HfTa3V8 in P3m1, Bi substituting for Ta (next to 4 Ta and 12 V), 11.1% Bi
functional: HISS
density of states within about 0.4 eV of the Fermi level: 0.628 states/eV per atom

Au$_{5}$PdCa$_{6}$ in C2/m, monoclinic, substitutional zirconium impurity at the calcium site (next to 6 Au and 2 Pd), 1 out of 18
functional: hybrid DFT (HSE06)
density of states within about 0.4 eV of the Fermi level: 0.498 states/eV per atom

GaAl$_{9}$Mn$_{3}$ in Cc, monoclinic, long dopant–dopant distance
functional: hybrid DFT (HSE06)
density of states within about 0.4 eV of the Fermi level: 0.319 states/eV per atom
spin polarisation near the Fermi level: -13.77 %
net spin moment of the cell: 14.58 μB
largest spin moment on one atom: 3.159 μB

Zr$_{5}$Sb$_{3}$Se in P6$_{3}$/mcm, hexagonal, substitutional sulfur impurity at the selenium site, 1 out of 4
functional: r2SCAN+rVV10+SOC
density of states within about 0.4 eV of the Fermi level: 0.547 states/eV per atom

PtNbB in Cmcm, orthorhombic, neutral boron vacancy, supercell size: 30 atoms
functional: hybrid DFT (HSE06)
density of states within about 0.4 eV of the Fermi level: 0.339 states/eV per atom

AlTa$_{2}$C MAX phase, substitutional scandium impurity at the tantalum site, 1 out of 16
functional: hybrid DFT (HSE06)
density of states within about 0.4 eV of the Fermi level: 0.238 states/eV per atom

AuCo$_{2}$S$_{4}$ in I4$_{1}$/amd, tetragonal, neutral cobalt vacancy, supercell size: 28 atoms
functional: DFT (r2SCAN)
density of states within about 0.4 eV of the Fermi level: 0.504 states/eV per atom

Zn$_{6}$AgPt$_{5}$ in Cmmm, orthorhombic, neutral platinum vacancy (site 1 of 3), supercell size: 36 atoms
functional: DFT (r2SCAN)
density of states within about 0.4 eV of the Fermi level: 0.234 states/eV per atom

NbW2AlN4 in Pm
functional: r2SCAN+SOC
density of states within about 0.4 eV of the Fermi level: 0.330 states/eV per atom

GaCuTe$_{2}$ in P3m1, trigonal, substitutional arsenic impurity at the tellurium site (next to 3 Cu and 1 Ga), 1 out of 18
functional: DFT (PBEsol)
remark: doubtful: the average over energy may be far from the value at the Fermi level itself, and can even change the other way
density of states within about 0.4 eV of the Fermi level: 0.237 states/eV per atom

Pt$_{2}$W$_{2}$NbSi$_{6}$ in Cm, monoclinic
functional: DFT (PBEsol)
density of states within about 0.4 eV of the Fermi level: 0.446 states/eV per atom
shear modulus (Hill average): 74.81 GPa
Young's modulus (Hill average): 200.0 GPa
highest zone-centre vibration of the computed cell: 399.2 cm⁻¹
Poisson's ratio (Hill average): 0.337
longitudinal speed of sound in a polycrystal: 5.317 km/s

Ni$_{2}$Ti$_{3}$Si$_{4}$ in C2/m, monoclinic
functional: DFT (PBEsol)
density of states within about 0.4 eV of the Fermi level: 0.507 states/eV per atom

Al$_{6}$Y in P4/nbm, tetragonal
functional: WC
density of states within about 0.4 eV of the Fermi level: 0.290 states/eV per atom

Y$_{6}$Sb$_{2}$As$_{3}$Te in P-1, triclinic, neutral tellurium self-interstitial, supercell size: 36 atoms
functional: DFT (PBEsol)
density of states within about 0.4 eV of the Fermi level: 0.240 states/eV per atom

Nb$_{2}$CSb in R-3m, rhombohedral
functional: DFT (r2SCAN)
density of states within about 0.4 eV of the Fermi level: 0.600 states/eV per atom

Mg$_{3}$Si$_{2}$ in P4/mbm, tetragonal
functional: DFT (PBEsol)
density of states within about 0.4 eV of the Fermi level: 0.292 states/eV per atom